CoMnCrO4 [C2/c] was studied in r²SCAN+U, where its net magnetic moment equals 0.6 μB per atom. Li3Pt2 [R-3m] was studied in r2SCAN meta-GGA, where its net magnetic moment equals 0.0 μB per atom. C2I [P2/c] was studied in r²SCAN+rVV10, where its net magnetic moment equals 0.0 μB per atom. Mn2IrPt [I4/mmm] was studied in r2SCAN meta-GGA, where its net magnetic moment equals 0.0 μB per atom. orthorhombic TiCrBeB [Pmmn] was studied in r2SCAN meta-GGA, where its net magnetic moment equals 0.0 μB per atom. Cs2FeTiO4 [Cmc21] was studied in r²SCAN+U, where its net magnetic moment equals 0.0 μB per atom. triclinic AgSbF9 [P1] was studied in r²SCAN+rVV10, where its net magnetic moment equals 0.0 μB per atom. Within DFT (PBE), tetragonal U4Rh2C3 [P4/mmm] is found to have a net magnetic moment of 0.0 μB per atom. Within r2SCAN meta-GGA, cubic cesium oxide [Fm-3m] is found to have a net magnetic moment of 0.0 μB per atom. Within r2SCAN meta-GGA, tetragonal WRh6Pt2Zn [P4/mmm] is found to have a net magnetic moment of 0.0 μB per atom. Within DFT (PBE), tetragonal LaMgSi [P4/nmm] is found to have a net magnetic moment of 0.2 μB per atom. Within r2SCAN meta-GGA, Hf2TiB4 [Immm] is found to have a net magnetic moment of 0.0 μB per atom. tetragonal MnIr4 [I4/m] was studied in r2SCAN meta-GGA, where its net magnetic moment equals 0.0 μB per atom. Within DFT (PBE), rhombohedral manganese(III) oxide [R-3] is found to have a net magnetic moment of 0.0 μB per atom. Within r²SCAN+U+rVV10, TiBrCl2 [Cmcm] is found to have a net magnetic moment of 0.0 μB per atom. Within r2SCAN meta-GGA, orthorhombic ZrMnGe [Pnma] is found to have a net magnetic moment of 0.0 μB per atom. CaCd2P2 [P-3m1] was studied in BEEF-vdW, where its net magnetic moment equals 0.0 μB per atom. Na5Mn6Sb4As2 [I4/mmm] was studied in DFT (PBE), where its net magnetic moment equals 0.0 μB per atom. Within DFT (PBE), KMn2Cl6 [P-31m] is found to have a net magnetic moment of 1.0 μB per atom. monoclinic NaMnF4 [C2/m] was studied in r²SCAN+rVV10 (remark: the magnetic order is undecided), where its net magnetic moment equals 0.7 μB per atom. tetragonal Fe4O5 [I4/m] was studied in r²SCAN+U, where its net magnetic moment equals 0.0 μB per atom. Within r²SCAN+U, triclinic Mn2TiVO6 [P1] is found to have a net magnetic moment of 0.0 μB per atom. Within r2SCAN meta-GGA, tetragonal silicon diphosphide [P-42m] is found to have a net magnetic moment of 0.0 μB per atom. hexagonal TlCrSe2 [P6_3/mmc] was studied in r2SCAN meta-GGA (remark: the magnetic order is undecided), where its net magnetic moment equals 0.8 μB per atom.